Simulation summary

We ran r2SCAN-D4/SMD//B3LYP-D4 on the breaking of the Si-Ge bond in a cluster model of SiGe, SiH2(GeH3)-GeH3, by HF with H3O⁺ participation in the aqueous phase (extra explicit H2O: 3, etchant: 1 mol/L, preassociated, pathway: direct, no adduct) (remark: this method missed its lab check) and found that its relative Gibbs energy of the pre-reactive complex (25 °C, separated reactants as zero) is 28.3 kJ/mol, its relative Gibbs energy of the TS at 25 °C (Si-F formation, Si-Ge cleavage and 3 H transfers, separated reactants = 0) is 126.7 kJ/mol and its Gibbs energy ΔG of the post-reactive complex relative to the reactants at infinite separation (25 °C) is -21.1 kJ/mol.
We ran ωB97M-V//r2SCAN+rVV10 on an inhibitor layer of (dimethylamino)trimethylsilane (bound by SiMe3(NMe2) + H* → SiC3H9* + C2H7N) on α-cristobalite SiO2(101) with 4.9 single silanols per nm² (1.63 nm² cell) (remark: r2SCAN+rVV10 missed its lab check on layers' densities and losses) and found that its mean reaction energy of the molecules added between 0 and 0.6 per nm² is -1.03 eV, its mean reaction energy of the molecules added between 0.6 and 1.2 per nm² is -1.03 eV, its mean reaction energy of the molecules added between 1.2 and 1.8 per nm² is -1.00 eV, its mean reaction energy of the molecules added between 1.8 and 2.5 per nm² is -1.02 eV and its mean reaction energy of the molecules added between 2.5 and 3.1 per nm² is -0.40 eV.
We ran scalar-relativistic MP2 on an isolated neutral Zn–Ir atom pair (lowest-lying state found, measured from the free-atom dissociation limit) (remark: not checked against measurements; lacks spin-orbit coupling, which matters here) and found that its energy relative to the separated atoms at R = 2.2 Å is -0.853 eV.
When an unsupported (001) nanosheet comprising 6 cationic layers of m-ZrO2 (P21/c) (pristine surface) is calculated with LDA on r2SCAN+rVV10 geometries (remark: not checked against measurements), the γ_surf (mean of both faces) is 1.84 J m⁻², the E − E(bulk monoclinic P21/c) is 513.7 meV per cation and the absolute electrostatic potential energy difference between the vacuum regions on either side of the slab is 0.00 eV.